First-principles data

Within r²SCAN+rVV10, a Si atom (in C6H15O3Si; bonded to 3 O, and to O of the surface) of the adsorbed product of the step O-H* + Si(OEt)4 → O-Si(OEt)3* + EtOH on amorphous InGaZnO4 with 6.9 OH per nm² (coverage 0.86 per nm²) (remark: one small patch, and a learned potential made the glass; the surface is metastable, as it has a lower form; the product may have lower forms) is found to have a min. Si-O bond distance of 1.62 Å, a maximum Si–O bond length of 1.64 Å, a Si–O bond length to the surface of 1.60 Å and a height along the surface normal, measured from the adsorbate-free slab's topmost heavy atom of 1.0 Å. Within RPBE//r²SCAN+rVV10, the reaction O-AlMeCl* + H2O → O-AlCl(OH)* + CH4 (co-reactant's ligand exchange; following O-H* + AlMe2Cl → O-AlMeCl* + CH4; the grafted Al is bonded to one O and one OH of the surface) on α-cristobalite SiO2(101) with 4.9 single Si-OH groups per nm² (1.63 nm² simulation cell) (remark: r2SCAN+rVV10 missed its lab check on barriers) is found to have an E_a (relative to the adsorbed state) of 1.21 eV, a transition-state energy relative to the separated reactants of 0.40 eV and a reverse barrier from the adsorbed products of 1.67 eV.